First-principles data

Crystal  Symmetry  Functional  Sr–neighbour distance averaged over the 16 closest atoms [Å]
BaSrAl4Ge4  Cmmm  DFT-PBEsol  3.557